When Li20Si3P3S23Cl (Pm) is calculated with r2SCAN, the Vzz(Cl) is 12.8 ×10²¹ V/m², the asymmetry parameter of the electric field gradient at Cl is 0.21, the Cl quadrupolar coupling constant CQ (absolute value) is 25.4 MHz and the highest pure quadrupole resonance frequency of chlorine is 12.8 MHz.
We ran r2SCAN on Ba₂AuZn₃Ge₄ (P4̄m2) and found that its Vzz(Ba) is -1.84 ×10²¹ V/m², its asymmetry parameter of the electric field gradient at Ba is 0.46, its Ba quadrupolar coupling constant CQ (absolute value) is 10.5 MHz and its highest pure quadrupole resonance frequency of barium is 5.43 MHz.
We ran r2SCAN on scheelite-type potassium metaperiodate and found that its Vzz(K) is -0.25 ×10²¹ V/m², its asymmetry parameter of the electric field gradient at K is 0.00, its K quadrupolar coupling constant CQ (absolute value) is 0.361 MHz, its highest pure quadrupole resonance frequency of potassium is 0.180 MHz, its Vzz(I) is 0.64 ×10²¹ V/m² and its asymmetry parameter of the electric field gradient at I is 0.00.
When Cu2MnSn3S8 (R-3m) is calculated with r2SCAN, the Vzz(Cu) is 0.50 ×10²¹ V/m², the asymmetry parameter of the electric field gradient at Cu is 0.03, the Cu quadrupolar coupling constant CQ (absolute value) is 2.68 MHz, the highest pure quadrupole resonance frequency of copper is 1.34 MHz, the Vzz(Mn) is 0.14 ×10²¹ V/m² and the asymmetry parameter of the electric field gradient at Mn is 0.41.
We ran r2SCAN on BaAg2Sn2 (I4/mmm) and found that its Vzz(Ba) is 3.96 ×10²¹ V/m², its asymmetry parameter of the electric field gradient at Ba is 0.00, its Ba quadrupolar coupling constant CQ (absolute value) is 22.6 MHz, its highest pure quadrupole resonance frequency of barium is 11.3 MHz, its Vzz(Ag) is -1.20 ×10²¹ V/m² and its asymmetry parameter of the electric field gradient at Ag is 0.00.
We ran r2SCAN on Rh₈Zn₅B₄ (Cmmm) and found that its Vzz(B) is -0.25 ×10²¹ V/m², its asymmetry parameter of the electric field gradient at B is 0.52, its B quadrupolar coupling constant CQ (absolute value) is 0.250 MHz and its highest pure quadrupole resonance frequency of boron is 0.131 MHz.
We ran r²SCAN+rVV10 on C12H24N2O6S2V (P1) and found that its Vzz(V) is -2.26 ×10²¹ V/m², its asymmetry parameter of the electric field gradient at V is 0.69, its V quadrupolar coupling constant CQ (absolute value) is 2.85 MHz and its highest pure quadrupole resonance frequency of vanadium is 0.579 MHz.
When Rb5PaSe5 (C2/m) is calculated with r²SCAN+rVV10, the Vzz(Pa) is 41.1 ×10²¹ V/m² and the asymmetry parameter of the electric field gradient at Pa is 0.17.
We ran r²SCAN+rVV10 on La6CAs2 (P21/c) and found that its Vzz(C) is 0.45 ×10²¹ V/m², its asymmetry parameter of the electric field gradient at C is 0.17, its Vzz(As) is -3.93 ×10²¹ V/m², its asymmetry parameter of the electric field gradient at As is 0.43, its As quadrupolar coupling constant CQ (absolute value) is 29.6 MHz and its highest pure quadrupole resonance frequency of arsenic is 15.2 MHz.
When SrMo₂Ge₂C (P4/mmm) is calculated with r2SCAN, the Vzz(Sr) is -4.75 ×10²¹ V/m², the asymmetry parameter of the electric field gradient at Sr is 0.00, the Sr quadrupolar coupling constant CQ (absolute value) is 35.0 MHz, the highest pure quadrupole resonance frequency of strontium is 5.83 MHz, the Vzz(Mo) is 17.4 ×10²¹ V/m² and the asymmetry parameter of the electric field gradient at Mo is 0.68.
When W₆PCl₁₇ (C2) is calculated with r²SCAN+U+rVV10, the Vzz(P) is 1.65 ×10²¹ V/m² and the asymmetry parameter of the electric field gradient at P is 0.47.
We ran r2SCAN on LiSrScF₆ (P3̄1c) and found that its Vzz(Li) is -0.045 ×10²¹ V/m², its asymmetry parameter of the electric field gradient at Li is 0.00, its Li quadrupolar coupling constant CQ (absolute value) is 0.044 MHz, its highest pure quadrupole resonance frequency of lithium is 0.022 MHz, its Vzz(Sr) is -2.86 ×10²¹ V/m² and its asymmetry parameter of the electric field gradient at Sr is 0.00.
When ZrFeAl₂ (P2₁/m) is calculated with r2SCAN, the Vzz(Zr) is -5.85 ×10²¹ V/m², the asymmetry parameter of the electric field gradient at Zr is 0.26, the Zr quadrupolar coupling constant CQ (absolute value) is 24.9 MHz, the highest pure quadrupole resonance frequency of zirconium is 7.37 MHz, the Vzz(Fe) is 3.87 ×10²¹ V/m² and the asymmetry parameter of the electric field gradient at Fe is 0.45.
We ran r2SCAN on Sc₃CoIn₃Sn₂ (P6̄2m) and found that its Vzz(Sc) is -0.78 ×10²¹ V/m², its asymmetry parameter of the electric field gradient at Sc is 0.10, its Sc quadrupolar coupling constant CQ (absolute value) is 4.15 MHz, its highest pure quadrupole resonance frequency of scandium is 0.889 MHz, its Vzz(Co) is 4.09 ×10²¹ V/m² and its asymmetry parameter of the electric field gradient at Co is 0.00.
When Li2Mn3F8 (P-1) is calculated with r²SCAN+U, the Vzz(Li) is 0.086 ×10²¹ V/m², the asymmetry parameter of the electric field gradient at Li is 0.58, the Li quadrupolar coupling constant CQ (absolute value) is 0.083 MHz and the highest pure quadrupole resonance frequency of lithium is 0.044 MHz.
When Zr₂CuIn (P4/mmm) is calculated with r2SCAN, the Vzz(Zr) is 1.96 ×10²¹ V/m², the asymmetry parameter of the electric field gradient at Zr is 0.00, the Zr quadrupolar coupling constant CQ (absolute value) is 8.34 MHz, the highest pure quadrupole resonance frequency of zirconium is 2.50 MHz, the Vzz(Cu) is -0.04 ×10²¹ V/m² and the Vzz(In) is -11.2 ×10²¹ V/m².